Simulation summary

According to optB86b-vdW, a Sb_As center (site 3 of 3) in Sr2PdNi3As4 [P-4m2] (25% Sb substitution) has a density of states within about 0.4 eV of the Fermi level of 0.594 states/eV per atom.
At the vdW-DF3-opt1 level, Zn substituting for In (12-fold site) in NiIn4 [R-3m] (1 in 28) shows a density of states within about 0.4 eV of the Fermi level of 0.470 states/eV per atom.
According to HSE06 hybrid DFT, an Au_Cu center (6-fold site) in Ni3Cu3S8 [R-3m] (on 1 of 6 sublattice sites) has a density of states within about 0.4 eV of the Fermi level of 0.476 states/eV per atom.
According to DFT (PBEsol), Ru substituting for Bi in La2BiO2 [I4/mmm] (1 in 5) has a density of states within about 0.4 eV of the Fermi level of 0.427 states/eV per atom, a spin polarisation near the Fermi level of -12.40 %, a net spin moment of the cell of 0.286 μB and a largest spin moment on one atom of 0.409 μB.
According to rVV10, Se substituting for S (site 1 of 4) in ZrWMo2S8 [P-6m2] (1 in 24) (remark: doubtful: the cells may differ in a second way, such as a distortion that only some of them made, so their differences needn't come from the stated change) has a density of states within about 0.4 eV of the Fermi level of 0.138 states/eV per atom.
At the DFT (PBEsol) level, a Pb_Ga center (11-fold site) in Mg7Ga4 [P-6m2] (on 1 of 12 sublattice sites) shows a density of states within about 0.4 eV of the Fermi level of 0.329 states/eV per atom.
At the mBEEF level, a Ga_Cr center (4-fold site) in Cr23C6 [Fm-3m] (on 1 of 23 sublattice sites) shows a density of states within about 0.4 eV of the Fermi level of 0.812 states/eV per atom.
According to v2-sregTM, Sc3RhPt3 [R-3] has a density of states within about 0.4 eV of the Fermi level of 0.496 states/eV per atom.